| Crystal | System | Theory | Remark | Result |
|---|---|---|---|---|
| alpha-cristobalite SiO₂ (101) surface carrying 4.9 × 10¹⁴ single silanols/cm² | band of the rock of CH3 bonded to N (mixed with the antisymmetric N-C stretch of CH3 bonded to N; the 4th highest in wavenumber of 4 such; one mode per cell) at the reacting site after the step O-SiMe3* + SiH(NMe2)3 → O-SiH(NMe2)2* + SiMe3(NMe2) (earlier: SiMe3(NMe2) binds at O-H and loses NMe2 as HNMe2), 1.6 nm² supercell | PBEsol | not checked against measurements; the product may have lower forms | infrared intensity (per cell, field normal to the surface) 0.4 km/mol |
| otherwise H-covered Si(110) | band of the Si-Cl stretch of Cl bonded to Si (mixed with the motion of the slab's own bonds; one mode per cell) at the reacting site after the step GaCl3(g) → GaCl2* + Cl* (at two bonded surface atoms (bare Si and bare Si)), 1.3 nm² cell | PBEsol | not checked against measurements; the product may have lower forms; rough, from few k-points | infrared intensity (per cell, summed over both in-plane directions) 26 km/mol |